First-principles data

Compound; Space group; System; Theory; Remark; Result
GeF(NH₂)₃ → Ge(NH₂)₃ + F (gas phase); -; -; CCSD(T)//ωB97X-D3(BJ); not checked against measurements; bond strength (BDE, 0 K) 5.72 eV
NiAl intermetallic; Pm-3m; point defect Sᵢ; PBEsol + defect scattering theory; not checked against measurements; residual resistivity increase per at.% of defects, dilute limit 13.4 μΩ cm per at.%